We ran transition-state theory on HSE06-D3(BJ)//r²SCAN+rVV10 on the reaction MoCl5 → MoCl4* + Cl* at a full inhibitor layer of 3-hexyne (bound by hexyne + H* → C6H11*; 2.7 per nm²), less one molecule per cell, on a-WO₃ with 4.1 OH/nm² (W native oxide model) (1.46 nm² cell, gas at 10 Pa) (remark: not checked against measurements; one patch of a glass that a learned potential made; the product can fall back, so it assumes a further step that takes 1 s; with estimated vibrations) and found that its common logarithm of the net per-site reaction rate in s⁻¹ at 250 °C, competition from other reactions ignored is -3.8, its common logarithm of the net per-site reaction rate in s⁻¹ at 400 °C, competition from other reactions ignored is -5.9 and its common logarithm of the net per-site reaction rate in s⁻¹ at 550 °C, competition from other reactions ignored is -7.3.

We ran transition-state theory on optB88-vdW//r²SCAN+rVV10 on H2 adsorbed on β-Si3N4(0001) with 6.0 OH and 6.0 NH per nm², carrying the product of Mo(cht)(CO)3 → Mo(cht)(CO)2* + CO (1.50 nm² cell) (remark: not checked against measurements; the precursor's own reaction is doubtful; the slab has a lower form) and found that its activation energy for molecular desorption from the Arrhenius equation at 250 °C is 0.01 eV, its log10 of the rate constant for non-dissociative desorption in s⁻¹ at 150 °C is 12.5, its log10 of the rate constant for non-dissociative desorption in s⁻¹ at 250 °C is 12.6, its log10 of the rate constant for non-dissociative desorption in s⁻¹ at 350 °C is 12.6 and its log10 of the rate constant for non-dissociative desorption in s⁻¹ at 450 °C is 12.6.

When the reaction O-H* + SiH2I2 → O-SiHI2* + H2 at a full inhibitor layer of (dimethylamino)trimethylsilane (bound by SiMe3(NMe2) + H* → SiC3H9* + C2H7N; 2.8 per nm²), less one molecule per cell, on amorphous SiO2 with 4.1 OH per nm² (1.45 nm² cell) is calculated with optB88-vdW//r²SCAN+rVV10 (remark: not checked against measurements; a higher saddle may lie on the way; an unconfirmed saddle; one patch of a glass that a learned potential made; the slab has a lower form), the energy of the transition state with respect to the separated reactants is 1.24 eV, the activation barrier from the adsorbed state is 1.91 eV and the change in transition-state energy on inhibition, inhibited minus uninhibited, most favourable site on each surface is 0.70 eV.

We ran transition-state theory on optB88-vdW//r²SCAN+rVV10 on the reaction HfCp(OMe)3 → Hf(C5H5)(OMe)2* + OMe* (HfCp(OMe)3 = (cyclopentadienyl)trimethoxohafnium) at a full inhibitor layer of butanethiol (bound by BuSH → C4H9S* + ½ H2; 6.1 per nm²), less one molecule per cell, on bare Cu(111) surface (1.48 nm² cell, gas at 10 Pa) (remark: not checked against measurements; a product has no bond to the surface, and might desorb; includes a rearrangement of the surface; the inhibitors move aside, over an unknown barrier; the product can fall back, so it assumes a further step that takes 1 s; with estimated vibrations) and found that its common logarithm of the net per-site reaction rate in s⁻¹ at 150 °C, competition from other reactions ignored is -28.1, its common logarithm of the net per-site reaction rate in s⁻¹ at 250 °C, competition from other reactions ignored is -25.2 and its common logarithm of the net per-site reaction rate in s⁻¹ at 350 °C, competition from other reactions ignored is -23.7.

We ran transition-state theory on optB88-vdW//r²SCAN+rVV10 on the reaction Ru(tmm)(CO)3 → C7H5O3Ru* + H* (by C-H scission, and then H2O leaves to the gas; Ru(tmm)(CO)3 = tricarbonyl(trimethylenemethane)ruthenium) at a full inhibitor layer of ethanol (bound by EtOH + OH* → C2H5O* + H2O; 5.7 per nm²), less one molecule per cell, on wz-CoO(0001) with 5.7 bridging OH nm⁻², as a model of the native oxide on cobalt (1.40 nm² cell, gas at 10 Pa) (remark: not checked against measurements; from a constrained structure, not a true saddle; other bonds change too; the inhibitors move aside, over an unknown barrier; this method nearly closes the oxide's gap; with estimated vibrations) and found that its common logarithm of the net per-site reaction rate in s⁻¹ at 150 °C, competition from other reactions ignored is -21.9, its common logarithm of the net per-site reaction rate in s⁻¹ at 250 °C, competition from other reactions ignored is -17.2 and its common logarithm of the net per-site reaction rate in s⁻¹ at 350 °C, competition from other reactions ignored is -14.1.

When the reaction Mo(CO)6 → Mo(CO)5* + CO* at a full inhibitor layer of ethanol (bound by EtOH → C2H5O* + ½ H2; 6.7 per nm²), less one molecule per cell, on clean (100)-oriented TiN surface (1.78 nm² cell) is calculated with r²SCAN+rVV10, the reacting Mo···C separation at the transition state is 2.49 Å and the reacting C···Ti separation at the transition state is 2.64 Å.

When the reaction [C4H9S]* + Ta(NtBu)(NMe2)3 → NMe2* + [C4H9S]Ta(NtBu)(NMe2)2 (Ta(NtBu)(NMe2)3 = (tert-butylimido)tris(dimethylamido)tantalum) at a full inhibitor layer of butanethiol (bound by BuSH → C4H9S* + ½ H2; 5.9 per nm²) on bare Mo(110) surface (1.54 nm² cell) is calculated with r²SCAN+rVV10 (remark: not checked against measurements; a surface atom is drawn up, over an unknown barrier; an inhibitor lifts off the surface, over an unknown barrier; from a constrained structure, not a true saddle), the energy of the transition state with respect to the separated reactants is 8.14 eV and the activation barrier from the adsorbed state is 8.80 eV.

We ran transition-state theory on rev-vdW-DF2//r²SCAN+rVV10 on the reaction C5H14NSi* → CH2* + C4H12NSi* at a full inhibitor layer of (dimethylamino)trimethylsilane (bound by SiMe3(NMe2) → SiC5H14N* + ½ H2; 2.0 per nm²) on bare Rh(111) surface (0.99 nm² cell) (remark: r2SCAN+rVV10 missed its lab check on layers' densities and losses; its electronic state is in doubt; r2SCAN+rVV10's magnetism here may be an artefact; the products may lie far above their lowest places; with estimated vibrations) and found that its log10 kr (reverse reaction, kr in s⁻¹) at 250 °C is 7.2.

We ran transition-state theory on r²SCAN+rVV10 on the reaction C3H4F3S* → C3H4F3* + S* at a full inhibitor layer of CF3C2H4SH (bound by CF3C2H4SH → C3H4SF3* + ½ H2; 5.7 per nm²) on bare Ru(0001) (1.57 nm² cell) (remark: this method missed its lab check on layers' densities and losses; the products may lie far above their lowest places; with estimated vibrations) and found that its log10 kr (reverse reaction, kr in s⁻¹) at 250 °C is 8.3.

When the reaction O-H* + MoO2Cl2 → O-MoO2Cl* + HCl at a full inhibitor layer of pinacolborane (bound by HBpin + H* → BC6H12O2* + H2; 2.7 per nm²) on a-Al₂O₃ with an OH site density of 7.2 sites/nm² (1.11 nm² cell) is calculated with r²SCAN+rVV10 (remark: not checked against measurements; one patch of a glass that a learned potential made; the slab has a lower form), the reaction energy with the products still adsorbed, referenced to the separated reactants is -0.02 eV and the reaction energy including product desorption, relative to the separated reactants is 0.09 eV.

We ran transition-state theory on ωB97M-V//r²SCAN+rVV10 on the reaction N-H* + HfCp(NMe2)3 → N-Hf(C5H5)(NMe2)2* + HNMe2 (HfCp(NMe2)3 = (cyclopentadienyl)tris(dimethylamido)hafnium) on NH₂/H-terminated Si(100)-(2×1) (one of each per dimer, all NH₂ on the same side of the dimer row) (1.18 nm² cell, gas at 10 Pa) (remark: r2SCAN+rVV10 missed its lab check on sticking probabilities) and found that its Arrhenius Ea of the reaction from the adsorbed state at 250 °C is 0.51 eV, its log10 k_fwd (k_fwd in s⁻¹, adsorbed reactant) at 250 °C is 5.5, its log10 kr (reverse reaction, kr in s⁻¹) at 250 °C is 6.9 and its log10 of the reactive sticking coefficient at 250 °C is -6.5.

When RuO4 adsorbed on GaN(0001), with OH on three in four of the top Ga atoms and H2O on the rest (1.05 nm² cell, gas at 10 Pa) is calculated with transition-state theory on rev-vdW-DF2//r²SCAN+rVV10 (remark: not checked against measurements; the polar slab has an unscreened field; the slab has a lower form), the base-10 logarithm of the equilibrium fractional coverage of the intact adsorbate at 250 °C, without reactions is -9.2.

When the reaction Ru(tmm)(CO)3 → C7H5O3Ru* + H* (by C-H scission; Ru(tmm)(CO)3 = tricarbonyl(trimethylenemethane)ruthenium) at a full inhibitor layer of trimethoxy(propyl)silane (bound by Si(nPr)(OMe)3 → SiC6H15O3* + ½ H2; 1.4 per nm²) on bare Co(0001) surface (1.47 nm² cell) is calculated with rev-vdW-DF2//r²SCAN+rVV10 (remark: not checked against measurements; the inhibitors move aside, over an unknown barrier; the top may be a constrained point on the way into the layer), the energy of the transition state with respect to the separated reactants is 0.32 eV and the change in transition-state energy on inhibition, inhibited minus uninhibited, most favourable site on each surface is 2.50 eV.

We ran transition-state theory on rev-vdW-DF2//r²SCAN+rVV10 on the reaction O-H* + MoO2Cl2 → O-MoO2Cl* + HCl at a full inhibitor layer of bis(dimethylamino)dimethylsilane (bound by SiMe2(NMe2)2 + H* → SiC4H12N* + C2H7N; 2.0 per nm²) on amorphous MoO₃ with 4.1 OH/nm² (model of the native oxide on Mo) (1.46 nm² cell, gas at 10 Pa) (remark: not checked against measurements; from a constrained structure, not a true saddle; one patch of a glass that a learned potential made; with estimated vibrations) and found that its Arrhenius Ea of the reaction from the adsorbed state at 400 °C is 0.79 eV, its log10 k_fwd (k_fwd in s⁻¹, adsorbed reactant) at 400 °C is 7.3, its log10 kr (reverse reaction, kr in s⁻¹) at 400 °C is 10.4 and its log10 of the reactive sticking coefficient at 400 °C is -6.5.

We ran optB88-vdW//r²SCAN+rVV10 on the reaction [C5H4N]* + MoCl5 → Cl* + [C5H4N]MoCl4* at a full inhibitor layer of pyridine (bound by pyridine → C5H4N* + ½ H2; 5.2 per nm²) on clean c-TaN(100), distorted (1.54 nm² cell) (remark: not checked against measurements; a structure isn't fully relaxed; from a constrained structure, not a true saddle; the adsorbed precursor is ionized, so this holds only at about one per cell; the ideal slab's distortion is peculiar to this cell; the reference layer relaxed to a lower form) and found that its activation barrier from the adsorbed state is 5.14 eV.

We ran r²SCAN+rVV10 on bis(ethylcyclopentadienyl)ruthenium adsorbed on a full inhibitor layer of aniline (bound by aniline + OH* → C6H6N* + H2O; 4.3 per nm²), less one molecule per cell, on a-InGaZnO₄ with an OH site density of 6.9 sites/nm² (1.16 nm² cell) (remark: not checked against measurements; crowded by its periodic images; one patch of a glass that a learned potential made; the slab has a lower form) and found that its E_ads of the molecule (negative = bound) is -0.87 eV.